Aurivillius-phase strontium bismuth tantalate [Cmc2<sub>1</sub>, orthorhombic], Sr vacancy hopping, ion charge: 2, path: the easiest
functional: HSE06 on a learned potential's paths
diffusion barrier: 4.06 eV

Ba2MgTeO6 [Fm-3m], (100) surface, ending in MgTeO4 over O, from the bulk band edges
functional: r2SCAN
E<sub>vac</sub> − E<sub>CBM</sub>: 3.5 eV

cassiterite (tin dioxide), H-vacancy pair (H<sub>i</sub>–V<sub>Sn</sub>)
functional: HSE06
remark: the host may rearrange around v_Sn–H_i(0); v_Sn–H_i can rearrange into a lower defect; v_Sn(0) can rearrange into a lower defect; the host may rearrange around v_Sn(0); v_Sn can rearrange into a lower defect
pair binding energy (Fermi energy at mid-gap, positive means attraction): 1.81 eV
pair binding energy (neutral pair from neutral constituents, positive means attraction): 3.23 eV

monoclinic hafnium oxide [P2<sub>1</sub>/c, monoclinic], H-Ti pair (H<sub>i</sub>–Ti<sub>Hf</sub>)
functional: HSE06
remark: shallow levels aren't counted
maximum stable defect charge q: 1 e
lowest charge at which the defect is stable: -3 e

gamma-Cu<sub>9</sub>In<sub>4</sub>, isolated Sr impurity
functional: r2SCAN
remark: it replaces In
solution energy at the solubility limit: 2.68 eV
volume change: 18.3 Å³ per solute atom

Sb<sub>2</sub>O<sub>2</sub>(SO<sub>4</sub>) [P2<sub>1</sub>2<sub>1</sub>2, orthorhombic]
functional: r2SCAN+rVV10
computed band gap energy E<sub>g</sub> of the free-standing monolayer: 4.76 eV
computed energy gap of an isolated layer including spin–orbit effects: 4.69 eV

BaLaAgSe2S [Cmcm], F on S's site, in the growth that favours it most
functional: r2SCAN+rVV10 with HSE06 band edges
E<sub>form</sub> at the VBM (q = +1): 0.71 eV
E<sub>form</sub> at the VBM (q = -1): 4.55 eV

Ba<sub>4</sub>Nb<sub>2</sub>TeO<sub>12</sub> [R3m, rhombohedral], small electron polaron
functional: r2SCAN
E<sub>trap</sub>: 1.24 eV
E<sub>c</sub> − E<sub>t</sub>: 2.87 eV
distortion energy E<sub>dist</sub>: 1.63 eV

RhSbS<sub>3</sub> [Pnma, orthorhombic], native S interstitial (S<sub>i</sub>), at the defect's most favorable μ limit
functional: r2SCAN with HSE06 band edges
remark: further charges may be stable
E<sub>form</sub> at the VBM (q = 0): 1.78 eV
E<sub>form</sub> at the VBM (q = -2): 4.24 eV

LT-zirconium molybdate, (110) surface plane, O-terminated, with O, O and Mo beneath, from the bulk band edges
functional: r2SCAN
ionisation energy: 9.3 eV

Cd3BeS4 [I-42m], Al on Be's site
functional: HSE06
ε(0/+1) − E<sub>v</sub>: 2.67 eV
E<sub>c</sub> − ε(0/+1): 0.04 eV

β-gallium oxide [C2/m, monoclinic], C-Be pair (C<sub>O</sub>–Be<sub>Ga</sub>)
functional: r2SCAN
remark: the host may rearrange around C_O(+2)
pair binding energy (Be<sub>Ga</sub><sup>-1</sup> + C<sub>O</sub><sup>+2</sup> -> (Be<sub>Ga</sub>-C<sub>O</sub>)<sup>+1</sup>, positive means attraction): 1.01 eV